Calculated properties

Task: estimate the GGA-PBEsol result for rhombohedral ordered Hf₀.₅Ti₁.₅CN [R3m].
Answer: energy of formation -1.42 eV per atom

Q: What does MACE-MPA-0 (machine-learned potential) give for tetragonal MoNi₈V [P4/m]?
A: The energy of formation is -0.12 eV per atom.

Q: What does MACE-MPA-0 (machine-learned potential) give for monoclinic AsP [P2₁/m] (remark: doubtful: it includes the strain energy of another functional's geometry)?
A: The energy of formation is 0.03 eV per atom.

Q: What does HSE give for orthorhombic FePd₅ [Cmmm] (remark: doubtful: it includes the strain energy of another functional's geometry)?
A: The energy of formation is -0.28 eV per atom.